According to ωB97X-D3(BJ), the transition state of the gas-phase reaction MoCp2 + Si(OH)(CH3)(OSiH3)2 → MoH(OSi(CH3)(OSiH3)2)Cp2 (singlet path; second reactant: a molecular model of a silanol beside a methyl; surface modeled: a low-k organosilicate) has a magnitude of the imaginary frequency of 1286 cm-1 and a total Hirshfeld charge on the first reactant's atoms of 0.19 e.
According to r2SCAN on HSE06 geometries, Al on Si's site next to F on O's site in ZrSiO4 [I41/amd] (charge -1, spin 1/2, about Cs symmetry, nucleus: Al with 3 O at 1.70 to 1.71 Å and 1 F at 1.74 Å, part of the defect, 3.86 Å from the atom with the most spin) (remark: the isotropic part lacks core polarization) has an isotropic ²⁷Al hyperfine coupling a of 0.01 MHz and an axial ²⁷Al hyperfine coupling b (A∥ = a + 2b) of 0.23 MHz.
At the r2SCAN+rVV10 level, the polar Pca2₁ phase of Hf0.5Zr0.5O2 with 6.25 cat.% Ca and compensating vacancies on 3.12% of O sites ((111) film at -2% biaxial strain, one quasi-random Hf15Zr15Ca2O62 cell, uniform polarization reversal with the polar and spacer layers swapping roles) (remark: not checked against measurements) shows a switching barrier of 61.7 meV per formula unit, an energy of the reversed state relative to the start, with the dopants left in place of 52.9 meV per formula unit, a spontaneous polarization (half the charge switched along c) of 49.3 μC/cm² and a spontaneous polarization (normal to the film) of 29.3 μC/cm².
At the r2SCAN-D4/SMD//B3LYP-D4 level, Sn-N bond breaking at the oxidized surface of tin nitride (modeled by the cluster Sn(OH)3-NHSn(OH)3) by an aqueous F⁻ etchant (3 further explicit waters, etchant at 1 mol/L, a path on which the metal first binds the new group) (remark: this method missed its lab check; the change with temperature is unreliable; the metal has fewer neighbors than in many solids, so may react far more easily than its film; the metal may hold too few waters; ωB97M-V's barriers on metals are below measured ones; forms with a further bridge, which can be much lower, were left out) shows a log10 of the Eyring rate per bond in s⁻¹ (80 °C, 1 mol/L of etchant) of 2.6.
At the RPBE//r2SCAN+rVV10 level, the reaction NH2(surface) + HBr(g) → Br(surface) + NH3(g) on AlN(10-10) whose top Al and N atoms carry one NH2 and one H respectively, after Br has displaced 6.5 NH2 per nm² (0.93 nm² cell) (remark: not checked against measurements) shows a mean reaction energy (from zero up to this coverage) of -0.52 eV and a mean reaction energy (from 4.3 per nm² up to this coverage) of -0.02 eV.
At the RPBE ΔSCF on r2SCAN+rVV10 geometries level, a surface W atom (bonded to 10 W, and to C of the adsorbate; level with the adsorbate-free surface's top heavy atom) beside the adsorbed product of the step Et* → CH2=CH2* + H* (earlier: Et is adsorbed alone) on adsorbate-free W(110) (coverage 0.88 per nm²) (remark: its lab check passed, but had no case like this; the product may have lower forms) shows a core-level W 4f7/2 binding energy (from the Fermi level, calibrated to one measured line) of 31.28 eV and a core-level W 4f7/2 binding-energy shift (relative to the substrate's own line) of -0.12 eV.
According to rev-vdW-DF2, CHOH adsorbed on the MeCp-precovered Ru(0001) surface (1.9 MeCp/nm²) (1.59 nm² cell) (remark: this method missed its lab check on clean surfaces; an adsorbed state may be short-lived; the clean surface's cell may differ in width) has a change in adsorption energy from the clean surface (positive if weaker) of 0.07 eV.
At the ωB97M-V//PBE0-D3(BJ) level, the gas-phase reaction CF2C(OH)CHC(CF3)OH → CF3C(O)CHC(CF2)OH + H (remark: not checked against measurements) shows a reaction enthalpy at 298 K of 292.3 kJ/mol.
At the optB88-vdW//rev-vdW-DF2 level, the reaction Sc(acac)3* → Sc(CH3C(O)CHC(CH2)O)(acac)2* + H* on Al/Sc-terminated Al3Sc(111) precovered with 4.9 CH3 per nm² (2.03 nm² cell, acac: acetylacetonate) (remark: the same calculation in rev-vdW-DF2 missed its lab check on clean surfaces' barriers) shows an activation barrier from the adsorbed reactant of 1.12 eV.
At the RPBE on r2SCAN geometries level, P-for-Ti substitution in amorphous TiSi (mean over sites) (remark: not checked against measurements; a learned potential made the glass; some hops don't start from their lowest state; some hops differ from the host atom's; sites were chosen for an easy hop of the host's atom) shows a binding energy to a neighbouring Ti vacancy (positive if they attract) of -0.35 eV.
According to r²SCAN, an O atom (bonded to 1 In and 3 Zn; 1.96 Å from the defect) at two interstitial H from a split H2 (charge 0; as one H on metal and a hydroxyl; the metals nearest to either H are Zn at 1.6 Å, Zn at 1.7 Å, Zn at 2.5 Å, Zn at 2.5 Å and In at 2.7 Å) in amorphous indium zinc oxide with an atomic In:Zn ratio of 1:3 (remark: such values missed their lab check; a learned potential made the glass; includes a lasting rearrangement of the glass) has a quadrupole coupling C_Q of ¹⁷O of 4.67 MHz and a field-gradient asymmetry η of 0.61.
According to PBE0-D3(BJ)/SMD//B3LYP-D4, the aqueous cleavage of the Ga-O bond of Ga(OH)2(H2O)-OZn(OH)(H2O)2 (a cluster model of an oxide of In, Ga, Zn or Sn, such as IGZO or ITO) by OH⁻ (3 further explicit waters, etchant at 1 mol/L, hydrolysis) (remark: this method missed its lab check; includes the metal's uptake of water; the metal may hold too few waters; forms with a further bridge, which can be much lower, were left out) has a Gibbs energy of the transition state relative to the separated reactants (Ga-O breaks, 25 °C) of -1.8 kJ/mol.
According to RPBE//rev-vdW-DF2, AlH3_ads + CuI_ads → AlH3I_ads + Cu_ads on mixed Al/Cu-terminated η2-CuAl(001) (b < c < a) (remark: this method puts whole depositions too far uphill) has a reaction energy (each species adsorbed separately) of 0.21 eV.
According to HSE06 ΔSCF, an O atom (bonded to 1 H at 0.99 Å and 2 Al at 1.78 to 1.85 Å; bonded to the added H; 2.4 Å into the amorphous Al2O3 from the interface) at an O vacancy with added H (charge +3; 2.6 Å into the amorphous Al2O3 from the interface) in a stack of amorphous Al2O3 on an amorphous InGaZn4O7 substrate (remark: atoms' shifts narrowly missed their lab check; one small model of the interface; includes a wider rearrangement of the stack; atoms move off their sites; the passivant doesn't stay bonded at the defect) has a core-level O 1s binding-energy shift (relative to the mean line inside the amorphous Al2O3 without the defect) of 2.33 eV.
At the LDA on rescaled PBEsol geometries level, the {100}-microfaceted close-packed step (A step) on the (111) surface of nickel disilicide (fluorite structure, unreconstructed, one layer high) (remark: not checked against measurements; not resolved from the numerical error) shows a step-step repulsion coefficient A (in an energy per length of A/w² for terraces of width w) of -817 meV Å.
According to HSE06 on r2SCAN+rVV10 geometries, polar orthorhombic (Pca21) Hf0.5Zr0.5O2 with La on 3.12% of the cation sites and P on 3.12% of the cation sites (stress-free, one quasi-random Hf15Zr15LaPO64 cell, uniform polarization reversal with the polar and spacer layers swapping roles) (remark: not checked against measurements) has a switching barrier of 53.4 meV per formula unit.
At the r²SCAN level, an In atom (bonded to 6 O; 3.62 Å from the defect) at an O vacancy holding one H (charge -1; as H on metal; the missing O was bonded to 2 Ga and 1 Zn; nearest metals Ga at 1.6 Å, Zn at 1.7 Å, Ga at 1.9 Å, Ga at 2.9 Å and Zn at 3.4 Å) in amorphous In-Ga-Zn oxide (In:Ga:Zn = 1:3:2) (remark: such values missed their lab check, which had only other elements; a learned potential made the glass; it may ionize in a larger cell; metals trap two of the electrons, and in HSE06 such forms are almost never as stable as charge +1) shows a quadrupole coupling C_Q of ¹¹⁵In of 126 MHz and a field-gradient asymmetry η of 0.59.
At the optB86b-vdW on r2SCAN geometries level, Os diffusion via vacancies in cubic titanium(III) nitride [Fm-3m] (on Ti's site, paired with a vacancy of Ti) (remark: the same calculation in r2SCAN missed its lab check) shows an activation energy of diffusion at a fixed vacancy concentration of 3.29 eV.
According to HSE06 at r2SCAN's lattice, the H_i-Mg_B complex in zinc-blende boron nitride (charge -2, Cs symmetry, local vibrational mode: the 3rd highest of 3, a bend or wag of H across its bond to B) has a harmonic wavenumber of 1784 cm-1.
At the LAK with a full core hole on r2SCAN geometries level, an O atom (neighbours Ga at 1.91 Å (which has 5 O), In at 2.14 Å (5 O), In at 2.16 Å (5 O)) in amorphous In-Ga oxide (In:Ga = 1:2) (defect-free, quenched sample 5, 1 eV broadening, energy scale calibrated to ZnO's measured peak) (remark: not checked against measurements; a learned potential made the glass) shows a peak cross-section of the O K-edge absorption (1st of 2 peaks) of 0.96 Mb and a peak cross-section of the O K-edge absorption (2nd of 2 peaks) of 0.88 Mb.
At the LAK on r2SCAN geometries level, heavily doped InAs (F-43m) with 1.56% substitution of In by Pb ([Pb] = 2.8×10²⁰ cm⁻³) (periodic array of neutral dopants, at the undoped r2SCAN+rVV10 lattice, no spin-orbit coupling) (remark: the same calculation in HSE06 missed its lab check; dopant states pin the Fermi level, so the carrier count is an estimate) shows a rise of the absorption edge (undoped host with as many electrons in rigid bands) of 0.596 eV, an optical effective mass (undoped host with as many electrons in rigid bands) of 0.129 m_e and a unscreened plasma energy (undoped host with as many electrons in rigid bands) of 0.688 eV.
At the LAK on r2SCAN geometries level, a Ga atom (bonded to 5 O; 3.71 Å from the defect) at an O vacancy (charge +2; the missing O was bonded to 1 In and 2 Ga; nearest metals Ga at 2.2 Å, Ga at 2.4 Å, Ga at 2.8 Å, Ga at 2.8 Å and In at 2.9 Å) in amorphous indium gallium oxide with an atomic In:Ga ratio of 1:5 (remark: such values missed their lab check; a learned potential made the glass) shows a quadrupole coupling C_Q of ⁷¹Ga of 18.1 MHz.
According to HSE06, the Y_Al-La_Al complex in alpha-aluminum(III) oxide (charge +1, spin 1/2, about C1 symmetry, nucleus: O with 3 Al at 1.87 to 1.97 Å, 1 O at 2.12 Å and 1 Y at 2.51 Å, with the most spin) has an isotropic ¹⁷O hyperfine coupling a of -61.9 MHz, an axial ¹⁷O hyperfine coupling b (A∥ = a + 2b) of -78.0 MHz, a quadrupole coupling eQVzz/h of ¹⁷O of -7.35 MHz, a field-gradient asymmetry η of 0.40, a net spin on the atom (in its Voronoi cell) of 0.474 electrons and a net s spin on the atom (in its PAW sphere) of 0.011 electrons.
According to harmonic transition-state theory on RPBE//rev-vdW-DF2, the reaction MoBr4* → MoBr3* + Br* on Si-terminated Mo3Si(110) precovered with 7.4 Br per nm² (1.35 nm² cell) (remark: may be too fast, as any rise to the separated fragments isn't counted; the reactant is unbound in this method, so this means little) has a log10 of the forward rate constant in s⁻¹ (200 °C) of -40.0, a log10 of the forward rate constant in s⁻¹ (300 °C) of -31.3 and a log10 of the forward rate constant in s⁻¹ (400 °C) of -25.2.